Calculated properties

Task: estimate the r2SCAN+rVV10 result for Rb2LiHgCl5 in Cmc21, #36.
Answer: energy above the hull (EAH) 20 meV per atom, crystal binding energy relative to isolated atoms 2.96 eV/atom, ρ 3.71 g/cc and formation energy with SOC -1.780 eV/atom

Q: What does r2SCAN give for La2Rh3Sn5 in Ibam?
A: The N_5d(E_F) of La in states/(eV·La atom) is 0.64, the N_4f(E_F) of La in states/(eV·La atom) is 0.083, the N_4d(E_F) of Rh in states/(eV·Rh atom) is 0.46, the N_5s(E_F) of Sn in states/(eV·Sn atom) is 0.035 and the N_5p(E_F) of Sn in states/(eV·Sn atom) is 0.31.

Q: What does r2SCAN+U give for La2NiRuO6 in R-3?
A: The principal EFG component V_zz at the La site is 9.45 ×10²¹ V/m², the EFG asymmetry parameter η at the La site is 0.02, the magnitude of the La quadrupole coupling constant is 47.1 MHz, the highest La NQR frequency is 10.1 MHz, the principal EFG component V_zz at the Ni site is -0.23 ×10²¹ V/m² and the EFG asymmetry parameter η at the Ni site is 0.22.

Task: estimate the r2SCAN result for HfTiCo2Sb2 in Pm, #6.
Answer: compression modulus 153 GPa